## Al2BAs3 [I-4m2], +1.5% biaxial strain in the (001) plane, other dimensions held
r2SCAN meta-GGA results
calculated min. direct gap: 1.091 eV

## tetragonal Cu8 Ni1 Pt1 [#83], +1.6% biaxial strain in the (001) plane, other dimensions held
HSE06 hybrid DFT results
remark: doubtful
N(E) within ~0.2 eV of EF: 0.293 states/eV per atom

## rhombohedral Hf1 Mg2 O6 Ti1 [#146]
WC results
remark: doubtful: it includes the strain energy of another functional's geometry
energy relative to the composition-weighted average of MgTiO3 and MgHfO3 in their R-3 forms: 4.555 meV per atom

## Lu3Ag2Al [P-3m1]
DFT (PBEsol) results
basal-plane ρλ: 14.13 10⁻¹⁶ Ω m²
ρ × λ parallel to the c axis: 21.92 10⁻¹⁶ Ω m²
Poisson's ratio (Voigt–Reuss–Hill average): 0.333
vL (polycrystal): 3.514 km s⁻¹
transverse acoustic velocity vT in polycrystalline form: 1.759 km s⁻¹
θD from elastic constants: 211.3 K

## tetragonal Ni1 Rh1 Ti2 [#123]
RPA@r2SCAN results
remark: doubtful: it includes the strain energy of another functional's geometry
enthalpy of formation: -0.53 eV atom⁻¹

## monoclinic Br3 Cl1 Pb4 Te2 [#8]
rVV10 results
calculated Eg: 1.58 eV

## orthorhombic Hf1 N3 Ru1 V1 [#44]
DFT (PBEsol) results
N(E) within ~0.2 eV of EF: 0.431 states/eV per atom

## Ba3WO6 [C2/m]
vdW-DF results
enthalpy of formation: -3.08 eV atom⁻¹

## double perovskite Sr2AlTaO6, +3% biaxial strain in the (110) plane, other dimensions held
DFT (PBEsol) results
min. optical phonon freq. at Γ (imag. as negative): -33.99 cm^-1
average high-frequency dielectric constant: 4.384
long-wavelength index of refraction (isotropic average): 2.094

## Rb3AsO4 [P63]
DFT (PBEsol) results
remark: doubtful
harmonic mean of the directional hole effective masses: 6.902 m₀

## CoPdNi2 [R3m], +2.4% biaxial strain in the (0001) plane, other dimensions held
r2SCAN meta-GGA results
magnetic moment: 0.94 μB/atom

## monoclinic Cs2 Hg1 Po2 [#12], +1.5% uniaxial strain along [001], other dimensions held
B1WC results
calculated min. direct gap: 1.956 eV

## tetragonal Ru2 Sc3 Si1 [#123]
r2SCAN meta-GGA results
N(E) within ~0.2 eV of EF: 0.362 states/eV per atom
ħω_p (directional average): 4.903 eV
in-plane Drude plasma frequency: 5.557 eV
Drude plasma energy ħω_p along the c axis: 3.221 eV
orientation-averaged ρλ product: 13.69 10⁻¹⁶ Ω m²
basal-plane ρλ: 10.74 10⁻¹⁶ Ω m²

## trigonal Cu1 Pd1 Sb2 [#164]
DFT (PBEsol) results
ρ × λ parallel to the c axis: 12.83 10⁻¹⁶ Ω m²

## tetragonal Ba1 F1 La1 S2 [#129], +1% biaxial strain in the (100) plane
PBEsol+D3(BJ) results
energy difference ΔE with respect to the unstrained lattice: 1.476 meV per atom
average in-plane stress (σxx + σyy)/2 (tensile > 0): 0.939 GPa

## SrThBr6 [R-3]
SG4 results
remark: without LO-TO splitting
ω_max(Γ): 186 cm^-1